First-principles data

ZrHfN2 (space group I41/amd, No. 141), (001) surface, slab thickness = 6.8 Å; PBE; density of states N(E) averaged over approximately EF ± 0.2 eV 0.376 states/eV per atom
chromium tetraboride (CrB4) (space group Immm, No. 71); r²SCAN+rVV10; density of states N(E) averaged over approximately EF ± 0.2 eV 0.097 states/eV per atom